DFT results

compound	space group	system	functional	mean atomic volume [Å³ per atom]
CdHg3STe3	Amm2	-1% biaxial strain in the (001) plane	optPBE-vdW	34.3